Computed values

[PET-MAD-S 1.6+D3(BJ) (machine-learned potential)] CaPS₃ in R3̄, nanosheet, layer count 3: cleaving energy = 0.26 J/m²